An O atom (bonded to 2 In and 2 Ga; 2.85 Å from the defect) at an O vacancy holding two H (charge +2; as one H on metal and a hydroxyl; the missing O was bonded to 2 In and 2 Ga; nearest metals Ga at 1.9 Å, In at 2.2 Å, In at 2.3 Å, Ga at 3.3 Å and Ga at 3.5 Å) in indium gallium oxide (amorphous, 2 In per 1 Ga) was studied in LAK on r²SCAN geometries (remark: such values missed their lab check; a learned potential made the glass), where its quadrupole coupling C_Q of ¹⁷O equals -2.13 MHz. Within r²SCAN, an O atom (bonded to 2 Ga and 1 Zn at 1.84 to 1.95 Å) (the higher in coupling of 2 such) in In-Ga-Zn oxide (amorphous, 1:3:6 metal atomic ratio) (quenched, defect-free, sample ID 8) (remark: such values missed their lab check; a learned potential made the glass) is found to have a quadrupole coupling C_Q of ¹⁷O of 4.66 MHz and a field-gradient asymmetry η of 0.52. Within LAK on r²SCAN geometries, an O atom (bonded to 3 Ga and 1 Zn; 3.48 Å from the defect) at interstitial H (charge +1; as a hydroxyl; nearest metals Ga at 2.5 Å, Ga at 2.6 Å, Ga at 2.7 Å, Zn at 2.9 Å and Ga at 2.9 Å) in gallium zinc oxide (amorphous, 2 Ga per 1 Zn) (remark: such values missed their lab check; a learned potential made the glass; includes a lasting rearrangement of the glass) is found to have a quadrupole coupling C_Q of ¹⁷O of -3.25 MHz. Within r²SCAN, an O atom (bonded to 3 In and 1 Zn; 3.89 Å from the defect) at an O vacancy holding one H (charge +1; as H on metal; the missing O was bonded to 1 In and 3 Zn; nearest metals Zn at 2.0 Å, In at 2.2 Å, Zn at 2.3 Å, In at 3.0 Å and Zn at 3.1 Å) in indium zinc oxide (amorphous, 1 In per 1 Zn) (remark: such values missed their lab check; a learned potential made the glass; includes a lasting rearrangement of the glass) is found to have a quadrupole coupling C_Q of ¹⁷O of -2.91 MHz and a field-gradient asymmetry η of 0.70.